First-principles data

Within rev-vdW-DF2, an atomically thin sheet of monoclinic Sn$_4$S$_3$Se [Pm, monoclinic] (1 layer) (remark: doubtful) is found to have a cleavage energy of 0.49 J/m2. An atomically thin sheet of monoclinic MnFeCl$_4$ [C2/m, monoclinic] (2 layers) was studied in rVV10, where its cleavage energy equals 0.27 J/m2. Within PBE+D3(BJ), an atomically thin sheet of monoclinic ZrSnSe$_4$ [P2/m, monoclinic] (1 layer) is found to have a cleavage energy of 0.39 J/m2. An atomically thin sheet of 4H-SnS$_2$ [P6$_3$mc, hexagonal] (4 layers) was studied in PBE+D3(BJ), where its cleavage energy equals 0.33 J/m2. An atomically thin sheet of ε-GaSe (3 layers) was studied in PET-MAD-S 1.6+D3(BJ) (machine-learned potential), where its cleavage energy equals 0.32 J/m2. A sheet of SnSSe [P3m1] (5 layers) was studied in PBE+D3(BJ), where its cleavage energy equals 0.35 J/m2. Within PBE+D3(BJ), a sheet of NbSe2 [P63/mmc] (1 layer) is found to have a cleavage energy of 0.56 J/m2. Within r²SCAN+D3(BJ), an atomically thin sheet of rhombohedral Mo$_3$WS$_4$Se$_4$ [R3m, rhombohedral] (1 layer) is found to have a cleavage energy of 0.46 J/m2.